AgCu2SbO4 (C2/c, #15) / r2SCAN+rVV10 / mass density 6.29 g cm⁻³ / signed distance to the hull of all other phases (positive above) 151 meV atom⁻¹ / atomisation energy per atom 4.05 eV per atom / DOS at the Fermi level 0.06 per eV per atom
Y2Mn2Te5 (C2/m, #12) / r2SCAN+rVV10 / mass density 5.66 g cm⁻³ / signed distance to the hull of all other phases (positive above) 55 meV atom⁻¹ / atomisation energy per atom 4.26 eV per atom
LiMnOs3 (P4/nmm) / DFT-r2SCAN / mass density 13.93 g cm⁻³ / signed distance to the hull of all other phases (positive above) 133 meV atom⁻¹ / atomisation energy per atom 5.74 eV per atom / DOS at the Fermi level 0.71 per eV per atom
YScZrO5 (P1, #1) / DFT-r2SCAN / mass density 5.02 g cm⁻³ / signed distance to the hull of all other phases (positive above) 24 meV atom⁻¹ / atomisation energy per atom 7.32 eV per atom
Na3Mn2P3 (Cmcm) / DFT-r2SCAN / mass density 3.08 g cm⁻³ / signed distance to the hull of all other phases (positive above) 114 meV atom⁻¹ / atomisation energy per atom 3.03 eV per atom
NiHf2O6 (I4/mmm, #139) / r2SCAN+U / mass density 9.68 g cm⁻³ / signed distance to the hull of all other phases (positive above) 376 meV atom⁻¹ / DOS at the Fermi level 0.18 per eV per atom
Na2NiO2 (I4/mmm, #139) / r2SCAN+U / mass density 3.27 g cm⁻³ / signed distance to the hull of all other phases (positive above) 56 meV atom⁻¹
Al5BiP4 (R-3m, #166), no spin / r2SCAN+rVV10 / mass density 3.39 g cm⁻³ / atomisation energy per atom 4.03 eV per atom / DOS at the Fermi level 0.143 per eV per atom